Simulation summary

HISS predicts that Fe5Pt4Pd (P2/m) has a D(E) averaged from about 0.4 eV below to about 0.4 eV above EF of 0.247 states/eV per atom, a spin polarization near the Fermi level of -37.36 % and a highest spin moment of any atom of 3.562 μB.
DFT (PBEsol) predicts that Nb3WCN3 (P3m1) has a bulk elastic modulus of 350 GPa.
DFT (PBEsol) gives RuCoPbO6 (P312) a theoretical bandgap energy of 0.00 eV.
SevenNet-l3i5 (machine-learned potential) predicts that RuPtNi2Al4 (P4mm) (remark: without LO-TO splitting) has a highest Γ-point phonon frequency of 378 cm^-1.
DFT-LDA gives the (100) surface of MgSc2Pt2 (P4/mbm) (7.5 Å film) a work function φ of 3.07 eV.
r2SCAN+D3(BJ)-ATM gives Nb3Ge (Cmcm) an enthalpy of formation of -0.31 eV per atom.
DFT-LDA predicts that Au3Zn13 (Amm2) has a D(E) averaged from about 0.4 eV below to about 0.4 eV above EF of 0.304 states/eV per atom.
BEEF-vdW gives the (010) surface of InSn5 (Cmmm) (7.2 Å film) a work function φ of 4.17 eV.
HSE06 hybrid DFT predicts that La3Pd3Ge (Imm2) has a D(E) averaged from about 0.2 eV below to about 0.2 eV above EF of 0.454 states/eV per atom.
HSE06 hybrid DFT gives LaIr2GeP (Cmme) a D(E) averaged from about 0.4 eV below to about 0.4 eV above EF of 0.357 states/eV per atom.
DFT-LDA predicts that a nanosheet of WTe2 has an ionization energy of 5.03 eV.
r2SCAN meta-GGA predicts that a germanium atom occupying a rhodium lattice site in L10 VRh (site fraction 1/16) has a length of lattice vector a of 2.695 Å, a c-axis lattice parameter of 3.690 Å, a ⟨d⟩ from the doped site to its 12 NNs of 2.698 Å and a volumetric strain based on volume per atom of 0.045 %.